Calculated properties

SiCl4 adsorbed on a bare NiO(100) slab (adsorbed without dissociation, 0.73/nm²) was studied in RPBE-D3//r²SCAN+rVV10 (remark: not checked against measurements; no Hubbard U), where its adsorption energy E_ads (negative = exothermic) equals -1.36 eV.
A Ti_Al center in cubic intermetallic NiAl [Pm-3m] (structure type: CsCl, supercell size: 108 sites) was studied in r²SCAN (remark: not checked against measurements; the lone C has another site of nearly the same energy), where its site preference energy (by which it's more stable than Ti on Ni's site, with the chemical potentials of the host's elements equally far below the pure elements') equals 1.49 eV.
the aqueous equilibrium C2H2O4 ⇌ C2HO4⁻ + H⁺ (ligand, in any protonation state: oxalate) was studied in PBE0-D3(BJ)/SMD//B3LYP-D4 with 12 explicit outer waters (remark: the method's mean absolute error on like measurements is 1.6 log units), where its negative base-10 logarithm of the acid dissociation constant at 25 °C equals -0.3.
Within PBE0-D3(BJ), gaseous Zr(NHtBu)4 is found to have a r(Zr-N) between the central atom and the ligand of 2.057 Å, an IAO atomic charge at the Zr center of 1.42 e and a QTAIM charge on the central Zr of 2.45 e.
vacancy-compensated Sr-doped Pca2₁ ZrO2 (Sr on 6.25% of cation sites, vacancies on 3.12% of O sites) with the dopants filling adjacent cation planes normal to b in turn (fully relaxed Zr30Sr2O62 supercell) was studied in r²SCAN+rVV10, where its volume per cation site equals 34.40 Å3 and its ⟨δ_polar⟩ of the anions from fluorite sites equals 0.274 Å.
The reaction C2H5* → C2H5(g) (desorption of a radical) at a surface N atom on H-terminated GaN(000-1) apart from the reaction site (0.75 ML H coverage, H on an adjacent N, 1.05 nm² surface cell) was studied in r²SCAN+rVV10, where its length of the N-C bond before it breaks equals 1.49 Å.
the unimolecular decomposition of MoHF4(g) to MoF4(g) and H(g) was studied in CCSD(T)//ωB97X-D3(BJ) (remark: not checked against measurements), where its 0 K bond dissociation energy equals 1.81 eV.
Within CCSD(T)//ωB97X-D3(BJ), the homogeneous gas reaction AlF3 + SiH2 → Al(SiH2F)F2 (bond insertion) is found to have a molar reaction enthalpy Δ_rH at T = 298 K of -168.1 kJ mol⁻¹.
Within rev-vdW-DF2//PBE0-D3(BJ), the gas-phase reaction Pt(acac)2 → Pt(acac) + acac (acac: acetylacetonate) (remark: not checked against measurements) is found to have an enthalpy change for the reaction at 298 K of 466.8 kJ mol⁻¹.
Within LDA, wurtzite Zn0.67Mg0.33O doped with 8.33% Sr on the cation sites (0 GPa, Zn28Mg16Sr4O48 quasirandom supercell, single configuration) (remark: not checked against measurements) is found to have an electromechanical coupling factor kt² of 15.4 %.
Within r²SCAN, the (11-26)[1-100] STGB in hcp Ti (remark: a lower structure may exist) is found to have a nearest-neighbour Ti–Ti spacing (minimum) of 2.58 Å.
The reaction C5H7O2* + H2O → Hacac + OH* at a full inhibitor layer of acetylacetone (enol) (bound by Hacac → C5H7O2* + ½ H2; 2.7 per nm²) on bare Cu(111) (1.48 nm² cell) was studied in RPBE//r²SCAN+rVV10 (remark: r2SCAN+rVV10 missed its lab check on layers' densities and losses; from a constrained structure, not a true saddle), where its apparent activation energy relative to the separated reactants equals 0.28 eV.
The O-O pair (interstitial O) in RuAl [Pm-3m] (CsCl type structure, 108-site supercell, 2.38 Å apart, sharing 1 host neighbour, each O beside 2 Al and 2 Ru) was studied in r²SCAN (remark: not checked against measurements; the interaction reaches far, so further shells and periodic images may matter), where its binding energy of the complex (positive if association is favoured) equals -0.299 eV.
Within PBE0-D3(BJ)//ωB97X-D3(BJ), the reaction SeO2Cl2(g) + e⁻ → SeOCl2⁺(g) + O⁻(g) + e⁻ (remark: not checked against measurements) is found to have a thermodynamic threshold (T = 0 K) of 11.50 eV.
the gas-phase reaction W(NEt2)5 → W(NEt2)4 + NEt2 was studied in a collision-limit estimate on ωB97M(2)//PBE0-D3(BJ) (remark: not checked against measurements), where its log10 of the upper-bound first-order rate constant (s⁻¹) in the high-pressure limit at 200 °C equals 2.7, its log10 of the upper-bound first-order rate constant (s⁻¹) in the high-pressure limit at 300 °C equals 5.9 and its log10 of the upper-bound first-order rate constant (s⁻¹) in the high-pressure limit at 400 °C equals 8.2.
The band of the torsion of SiH bonded to Si (mixed with the bend of H bonded to two Si; one mode per cell) at the reacting site after the step SiH3* → SiH* + H2(g) (at two bonded surface atoms (Si-SiH3 and Si-H)) on otherwise H-passivated (110) surface of Si (simulation cell of 1.3 nm²) was studied in GGA-PBEsol (remark: not checked against measurements; the product may have lower forms; rough, from few k-points), where its in-plane IR intensity per cell (x + y) equals 16 km/mol.
a single Au adatom on a free monolayer of MoS2, with one top S in 16 missing (unreacted with the surface) was studied in rev-vdW-DF2 (remark: the same calculation in r2SCAN+rVV10 missed its lab check), where its atomic binding energy to the surface, referenced to the atom in vacuum (positive if bound) equals 2.89 eV.
Within RPBE-D3//r²SCAN+rVV10, AlMe3 adsorbed on fluorinated α-Al2O3(0001), with 5.1 terminal F and 5.1 bridging F per nm² (adsorbed without dissociation, 0.73/nm²) (remark: not checked against measurements; partly dissociated, with a bond stretched by over 18%; at best metastable, as a reacted form is lower in r2SCAN+rVV10) is found to have an adsorption energy referenced to ½ (AlMe3)2 of -0.96 eV.
an NbOI2-type monolayer of NbOCl2 (at +2% strain along the metal-oxygen chain axis with the other axis held, uniform polarization reversal at fixed lattice) was studied in HSE06 on r²SCAN+rVV10 geometries (remark: not checked against measurements; not at this method's own saddle), where its switching barrier equals 124.89 meV per 8-atom cell.
Within ωB97M-V//ωB97X-D3(BJ), the gas-phase dissociative ionization e⁻ + GaEtCl → GaCl⁺ + C2H5 + 2 e⁻ (remark: not checked against measurements) is found to have a thermodynamic threshold (T = 0 K) of 10.56 eV.
A C atom (bonded to 2 C and S, and to Ru of the surface) of intact adsorbed PhSH on bare Ru(0001) surface (at a coverage of 0.99/nm²) was studied in RPBE ΔSCF on r²SCAN+rVV10 geometries (remark: its lab check passed, but had no case like this; at best metastable, as a reacted form is lower), where its BE(C 1s) relative to the Fermi edge with single-line experimental calibration equals 284.99 eV.
A Be_Hf center in m-HfO2 (spin-polarized, total moment 0 μB at charge state 0 and 1 μB at charge state -1, not the lowest-energy structure but a metastable one at charge state 0) was studied in DD-r²SCAN (remark: it has rearranged away from the named sites; the same atoms are lower as another defect; a lower electronic state was found; one charge is never the lowest (negative U); the host also self-traps holes; from an extrapolated curve; such barriers missed their lab check, and real ones can be far lower), where its Marcus-theory energy barrier to hole capture, initial charge -1 equals 0.30 eV.
the gas-phase dissociative ionization e⁻ + ZnCl(acac) → Zn(acac)⁺ + Cl + 2 e⁻ (acac: acetylacetonato) was studied in B2GP-PLYP-D3(BJ)//ωB97X-D3(BJ) (remark: not checked against measurements), where its thermodynamic threshold (T = 0 K) equals 11.34 eV.
gaseous GeI3 (name: triiodogermyl radical) was studied in ωB97X-D3(BJ), where its zero-point energy correction equals 0.061 eV.